First-principles data

| Compound | System | Theory | Remark | Segregation energy from the same sort of site in bulk RuAl (negative if bound) (most stable site) [eV] |
|---|---|---|---|---|
| B interstitial at the Σ5 (310)[001] symmetric tilt GB of CsCl-structured RuAl | 1.18 solute atoms per nm² | RPBE | not checked against measurements | -1.27 |